1. AlN(10-10), with one OH on each top Al and one H on each top N, after adsorbing 1.1 HCl per nm², 0.93 nm² supercell: r2SCAN+rVV10 (remark: the starting surface has a lower form) average Bader charge on added Cl atoms coordinated to 1 Al -0.83 e, r(Cl-Al), average bond length for added Cl atoms bonded to 1 Al 2.171 Å
2. bare Ru(0001) following fluorine adsorption, 4.0 × 10¹⁴ cm⁻² F added, 0.76 nm² supercell: r2SCAN+rVV10 average net charge from Bader analysis per added F atom in the fcc hollow position, coordinated by 3 Ru -0.67 e, mean F–Ru bond distance for F adsorbed in an fcc hollow and coordinated to 3 Ru 2.245 Å
3. initially clean m-HfO2(001) with 5.7 HCl/nm² adsorbed (rearranged structure), 1.05 nm² supercell: r2SCAN+rVV10 (remark: a rebuilt layer, which a real surface needn't reach) average Bader charge on added H atoms coordinated to 1 O 0.63 e, r(H-O), average bond length for added H atoms bonded to 1 O 0.969 Å
4. S-adsorbed NiAl(110) (θ = 4.3 S/nm², initially adsorbate-free surface), 0.92 nm² supercell: r2SCAN+rVV10 mean Bader charge (added S bonded to 2 Al and 2 Ni) -1.09 e, mean S-Ni bond length (added S bonded to 2 Al and 2 Ni) 2.245 Å, mean S-Al bond length (added S bonded to 2 Al and 2 Ni) 2.464 Å
5. initially bare wurtzite ZnO(10-10) after replacing 3.0 O per nm² by 2 Cl apiece, 1.34 nm² supercell: r2SCAN+rVV10 (remark: a rebuilt layer, which a real surface needn't reach) average Bader charge on added Cl atoms coordinated to 2 Zn -0.60 e, r(Cl-Zn), average bond length for added Cl atoms bonded to 2 Zn 2.302 Å
6. structurally rearranged NH2- and NH-functionalized amorphous Si3N4 with bromine in place of 2.6 NH2 groups per square nanometer, 1.16 nm² supercell: r2SCAN+rVV10 (remark: one patch of a glass that a learned potential made) average Bader charge on added Br atoms coordinated to 1 Si -0.73 e, r(Br-Si), average bond length for added Br atoms bonded to 1 Si 2.249 Å
7. bare Al(111) following hydrogen adsorption, 4.8 × 10¹⁴ cm⁻² H added, 0.83 nm² supercell: r2SCAN+rVV10 (remark: a rebuilt layer, which a real surface needn't reach) average Bader charge on added H atoms coordinated to 2 Al -0.88 e, r(H-Al), average bond length for added H atoms bonded to 2 Al 1.759 Å
8. F-adsorbed RuAl(110) (θ = 1.0 F/nm², initially adsorbate-free surface), 1.00 nm² supercell: r2SCAN+rVV10 (remark: r2SCAN+rVV10's magnetism here may be an artefact) mean Bader charge (added F bonded to 1 Al and 2 Ru) -0.86 e, mean F-Ru bond length (added F bonded to 1 Al and 2 Ru) 2.425 Å, mean F-Al bond length (added F bonded to 1 Al and 2 Ru) 1.766 Å
9. OH-terminated a-InGaZnO4 (rearranged) after substitution of Cl for 0.9 OH per nm², 1.16 nm² supercell: r2SCAN+rVV10 (remark: one patch of a glass that a learned potential made) average Bader charge on added Cl atoms coordinated to 1 In -0.67 e, r(Cl-In), average bond length for added Cl atoms bonded to 1 In 2.411 Å
10. hydroxylated bixbyite In2O3(111), with 3.4 bridging OH per nm², after adsorbing 3.4 HF per nm², 1.78 nm² cell: r2SCAN+rVV10 (remark: a rebuilt layer, which a real surface needn't reach) average Bader charge on added F atoms coordinated to 1 In -0.77 e, r(F-In), average bond length for added F atoms bonded to 1 In 2.042 Å
11. restructured a-SiO2 with OH groups after adsorption of 1.4 HF molecules per nm², 1.45 nm² supercell: r2SCAN+rVV10 (remark: a rebuilt layer, which a real surface needn't reach; one patch of a glass that a learned potential made) average Bader charge on added F atoms coordinated to 1 Si -0.87 e, r(F-Si), average bond length for added F atoms bonded to 1 Si 1.593 Å
12. initially bare Cu(111), after adsorbing 9.1 N per nm², 0.66 nm² cell: r2SCAN+rVV10 (remark: a rebuilt layer, which a real surface needn't reach) avg. Bader charge of added N (bonded to 5 Cu, ≥1 of them > 0.6 Å above it) -1.27 e, mean bond length d_N–Cu of an added N atom bound to 5 Cu with at least one of them over 0.6 Å higher than itself 1.906 Å
13. 4H-SiC(0001), with one H on each top Si atom, after replacing 1.0 H per nm² by F, 0.98 nm² supercell: r2SCAN+rVV10 (remark: on the hexagonally stacked one of this polytype's two terraces) average Bader charge on added F atoms coordinated to 1 Si -0.88 e, r(F-Si), average bond length for added F atoms bonded to 1 Si 1.604 Å
14. HF-adsorbed fluorinated rutile TiO2(110) (rearranged, terminal + bridging F, 3.5 HF/nm²), 1.15 nm² supercell: r2SCAN+rVV10 (remark: a rebuilt layer, which a real surface needn't reach; sensitive to the slab's thickness) average Bader charge on added H atoms coordinated to 1 O 0.69 e, r(H-O), average bond length for added H atoms bonded to 1 O 0.996 Å
15. monolayer MoS2 with Cl_S substitutions at a density of 11.5 nm⁻², 1.40 nm² supercell: r2SCAN+rVV10 average Bader charge on added Cl atoms coordinated to 3 Mo -0.59 e, r(Cl-Mo), average bond length for added Cl atoms bonded to 3 Mo 2.510 Å
16. initially bare Si(100), with buckled dimers (p(2×2)), after adsorbing 6.8 HF per nm², 1.18 nm² cell: r2SCAN+rVV10 (remark: a rebuilt layer, which a real surface needn't reach) average Bader charge on added F atoms coordinated to 1 Si -0.87 e, r(F-Si), average bond length for added F atoms bonded to 1 Si 1.583 Å
17. bare Ni(100) following hydrogen adsorption, 8.3 × 10¹⁴ cm⁻² H added, 0.96 nm² supercell: r2SCAN+rVV10 average Bader charge on added H atoms coordinated to 4 Ni -0.27 e, r(H-Ni), average bond length for added H atoms bonded to 4 Ni 1.826 Å
18. reconstructed clean β-Ga2O3(010) surface after adsorption of 5.1 HCl molecules per nm², 1.37 nm² supercell: r2SCAN+rVV10 (remark: a rebuilt layer, which a real surface needn't reach) average Bader charge on added Cl atoms coordinated to 1 Ga -0.62 e, r(Cl-Ga), average bond length for added Cl atoms bonded to 1 Ga 2.197 Å
19. GaN(0001), with OH on three in four of the top Ga atoms and H2O on the rest, after replacing 1.0 OH per nm² by Br, 1.05 nm² cell: r2SCAN+rVV10 (remark: the polar slab has an unscreened field; the starting surface has a lower form) average Bader charge on added Br atoms coordinated to 1 Ga -0.58 e, r(Br-Ga), average bond length for added Br atoms bonded to 1 Ga 2.360 Å
20. initially bare CoSi2(111), ending in a Si-Co-Si trilayer, after adsorbing 8.2 F per nm², 1.10 nm² cell: r2SCAN+rVV10 average Bader charge on added F atoms coordinated to 1 Si -0.86 e, r(F-Si), average bond length for added F atoms bonded to 1 Si 1.588 Å
21. initially bare TiN(100), after replacing 2.8 N per nm² by 2 O each, 0.71 nm² supercell: r2SCAN+rVV10 (remark: a rebuilt layer, which a real surface needn't reach) average Bader charge on added O atoms coordinated to 1 Ti -0.89 e, r(O-Ti), average bond length for added O atoms bonded to 1 Ti 1.618 Å
22. bare Pd(110) following chlorine adsorption, 9.3 × 10¹⁴ cm⁻² Cl added, 0.86 nm² supercell: r2SCAN+rVV10 (remark: a rebuilt layer, which a real surface needn't reach; its electronic state is in doubt; r2SCAN+rVV10's magnetism here may be an artefact) average Bader charge on added Cl atoms coordinated to 2 Pd -0.38 e, r(Cl-Pd), average bond length for added Cl atoms bonded to 2 Pd 2.375 Å
23. initially bare Si0.5Ge0.5(100), with buckled dimers (p(2×2)), after adsorbing 3.3 HCl per nm², 1.23 nm² supercell: r2SCAN+rVV10 (remark: one random arrangement of the alloy) average Bader charge on added Cl atoms coordinated to 1 Si -0.78 e, r(Cl-Si), average bond length for added Cl atoms bonded to 1 Si 2.075 Å
24. initially bare monoclinic ZrO2(-111), after adsorbing 6.8 HF per nm², 1.33 nm² cell: r2SCAN+rVV10 (remark: a rebuilt layer, which a real surface needn't reach) average Bader charge on added F atoms coordinated to 1 Zr -0.74 e, r(F-Zr), average bond length for added F atoms bonded to 1 Zr 1.979 Å